crystal	symmetry	system	functional	remark	result
uranous-uranic oxide	Cmmm	+1.5% (010) biaxial strain	PBEsol	doubtful	density of states within about 0.4 eV of the Fermi energy 0.928 states/eV per atom; spin polarization near the Fermi level 71.05 %
ordered Mg0.5Zn1.5MnSSe2	Cm	-	r2SCAN	-	density 4.259 g/cm³; average nearest-neighbor distance 2.425 Å; cell parameter a 20.97 Å; unit-cell parameter b 4.014 Å; c-axis length 6.580 Å; angle β between the conventional lattice vectors a and c 90.16 degrees